r²SCAN predicts that rhombohedral MnCo₃Sb₁₂ [R-3] has a ⟨V_Bader⟩(Mn) of 13.3 Å^3, a ⟨V_Bader⟩(Co) of 13.8 Å^3 and a ⟨V_Bader⟩(Sb) of 27.2 Å^3.
r2SCAN+rVV10 predicts that Tl2RaBr8 [C2/m] has a ⟨V_Bader⟩(Tl) of 23.5 Å^3, a ⟨V_Bader⟩(Ra) of 33.2 Å^3 and a ⟨V_Bader⟩(Br) of 39.4 Å^3.